formula	space group	system	functional	remark	result
KCr4O8	I4/m	neutral O vacancy (site 1 of 2), 26-atom cell	DFT (PBEsol)	-	density of states within about 0.4 eV of the Fermi energy 0.351 states/eV per atom; spin polarization around the Fermi energy 98.37 %; total magnetization of the cell 20 Bohr magnetons; highest spin moment of any atom 2.189 Bohr magnetons
Y6P3TeSe2	P-1	Br-on-Se substitution, 1/6 substitution	DFT (r2SCAN)	-	density of states within about 0.4 eV of the Fermi energy 0.336 states/eV per atom
La2AgSi3	Fmmm	neutral vacant La site (next to 2 Ag and 10 Si), 24-atom simulation cell	hybrid DFT (HSE06)	-	density of states within about 0.4 eV of the Fermi energy 0.358 states/eV per atom
UWC2	Pnma	-	DFT (r2SCAN)	-	density of states within about 0.4 eV of the Fermi energy 0.934 states/eV per atom
PtCo3Ge4	Pm	-	LAK	-	density of states within about 0.4 eV of the Fermi energy 0.502 states/eV per atom
Mo3VS4Te4	Imm2	neutral Te vacancy (next to 1 Mo and 2 V), 24-atom cell	DFT-LDA	-	density of states within about 0.4 eV of the Fermi energy 0.354 states/eV per atom
Sc2Rh6B	Fm-3m	neutral vacant Sc site, 36-atom simulation cell	DFT (PBEsol)	-	density of states within about 0.4 eV of the Fermi energy 0.801 states/eV per atom
CaY3Ni8	Cm	-	DFT-LDA	-	density of states within about 0.4 eV of the Fermi energy 0.801 states/eV per atom
Sc4BiTe2Se	P2/m	-	hybrid DFT (HSE06)	-	density of states within about 0.4 eV of the Fermi energy 0.450 states/eV per atom
B2 PdCu	Pm-3m	Re substituting for Pd, 1 in 16	mBEEF	doubtful	density of states within about 0.4 eV of the Fermi energy 0.732 states/eV per atom
Ta5WRu6	Immm	-	optB88-vdW	-	density of states within about 0.4 eV of the Fermi energy 0.541 states/eV per atom
Mg2ZrPt3	P-3m1	neutral Zr antisite on the Pt site (next to 4 Mg and 4 Zr), 36-atom simulation cell	DFT (PBEsol)	-	density of states within about 0.4 eV of the Fermi energy 0.579 states/eV per atom
Zr2MoB6	P6/mmm	neutral B vacancy, 27-atom cell	hybrid DFT (HSE06)	-	density of states within about 0.4 eV of the Fermi energy 0.235 states/eV per atom
V3Co	Pm-3n	As-on-Co substitution, 1/8 substitution	r2SCAN+rVV10	doubtful: the average over energy may be far from the value at the Fermi level itself, and can even change the other way	density of states within about 0.4 eV of the Fermi energy 0.937 states/eV per atom
Zr7P4	P-1	Se-on-P substitution (site 4 of 4), 1/16 substitution	HISS	-	density of states within about 0.4 eV of the Fermi energy 0.436 states/eV per atom
FePd7	Fm-3m	neutral vacant Fe site, 32-atom simulation cell	DFT (PBEsol)	-	density of states within about 0.4 eV of the Fermi energy 1.275 states/eV per atom; spin polarization around the Fermi energy -24.55 %; total magnetization of the cell 19.45 Bohr magnetons; highest spin moment of any atom 3.426 Bohr magnetons